DFT results

Crystal; Symmetry; System; Theory; Remark; Result
CoCuNiPt; #99; -; PBEsol; -; "density of states N(E) averaged over approximately E_F ± 0.2 eV 1.013 states/eV per atom; average band velocity magnitude at E_F 2.985 10⁵ m/s; spin polarisation in the vicinity of the Fermi level -56.18 %; maximum local spin moment 1.764 μ_B"
PdSi2Ti; #11; -; PBEsol; -; density of states N(E) averaged over approximately E_F ± 0.2 eV 0.333 states/eV per atom
AuCuLi; #74; -; LDA; -; density of states N(E) averaged over approximately E_F ± 0.2 eV 0.300 states/eV per atom
Mo3Nb; #65; -1% [010] uniaxial strain; LDA; -; "density of states N(E) averaged over approximately E_F ± 0.2 eV 0.520 states/eV per atom; average band velocity magnitude at E_F 7.059 10⁵ m/s"
Cu2Pt; #225; lattice fixed to that of PtAl2; SCAN; doubtful; density of states N(E) averaged over approximately E_F ± 0.2 eV 0.438 states/eV per atom
AlCu2Ni; #10; biaxial ε_∥ = +1%, (001) plane; MS2; -; "density of states N(E) averaged over approximately E_F ± 0.2 eV 0.456 states/eV per atom; average band velocity magnitude at E_F 5.207 10⁵ m/s"
bcc Ni; -; under 5 GPa pressure; r2SCAN; -; "density of states N(E) averaged over approximately E_F ± 0.2 eV 1.633 states/eV per atom; average band velocity magnitude at E_F 3.263 10⁵ m/s"
Ga2NP; P3m1; on the lattice of Ga2NAs; PBE+D3; -; density of states N(E) averaged over approximately E_F ± 0.2 eV 0.099 states/eV per atom
ordered CuGe0.5Sn0.5O2; #99; -; LDA+U; -; density of states N(E) averaged over approximately E_F ± 0.2 eV 0.313 states/eV per atom
TiNb2CN2; I4mm; +1.6% uniaxial strain along [001]; PBE; -; "density of states N(E) averaged over approximately E_F ± 0.2 eV 0.406 states/eV per atom; elastic strain energy 4.178 meV atom⁻¹; uniaxial stress (tension positive) 7.500 GPa"
ZrSeTe; P-6m2; -; PBE; doubtful; density of states N(E) averaged over approximately E_F ± 0.2 eV 0.406 states/eV per atom
AgIn; #156; +1.6% [0001] uniaxial strain; PBE; doubtful; density of states N(E) averaged over approximately E_F ± 0.2 eV 0.333 states/eV per atom